AlN, complex of scandium substituting for aluminum and scandium substituting for aluminum (ScAl–ScAl), most stable configuration of each charge state | DFT (r2SCAN) (remark: not checked against measurements) | trace of the relaxation volume tensor for q = -1, E$_F$ at the VBM: 16.5 Å3 | charge-state -1 relaxation volume, Fermi level pinned to the conduction band edge: 9.7 Å3 | change in formation energy per unit tensile biaxial strain in the (001) plane for charge state -1 with the Fermi level at the valence band maximum: -454 meV/% | minimum ∂E$_{form}$/∂ε over orientations, uniaxial tension along [100] with lateral relaxation, charge state -1, Fermi level at E$_v$: -170 meV/% | upper limit over orientations of the formation energy vs. tensile strain slope, uniaxial stress along [100], charge -1, Fermi energy at the valence band edge: -146 meV/%